MACE-MPA-0 (machine-learned potential) gives MnPd8 (I4/mmm, tetragonal) a C44 of 79.45 GPa, a Voigt-Reuss-Hill Poisson ratio ν_VRH of 0.342, a polycrystalline P-wave velocity of 4.376 km s⁻¹, a shear sound speed (polycrystalline) of 2.146 km s⁻¹ and a Debye characteristic temperature from elastic data of 288.4 K.
optB88-vdW gives BaSn2F6 (Immm, orthorhombic) (remark: doubtful) a harmonic average of the effective mass of holes over crystal directions of 2.232 m₀.
HSE06 hybrid DFT gives MgAg2SiTe4 (I-42m, tetragonal) ((100) biaxial strain, ε = -1%) an atomic volume of 31.2 Å^3/atom.
rev-vdW-DF2 gives Hf3Zr2S6Se4 (P3m1, trigonal) (under 0.5 GPa pressure) an atomic volume of 23.1 Å^3/atom.